Calculations on a Zn atom (bonded to 4 O at 1.95 to 2.12 Å) in low-density a-InGaZnO4 (ρ = 4.75 g/cm³) (melt-quench model no. 6, without defects) with DFT (r2SCAN) (remark: such values missed their lab check; a learned potential made the glass) yield a quadrupole coupling C_Q of ⁶⁷Zn of 26.0 MHz and a field-gradient asymmetry η of 0.64.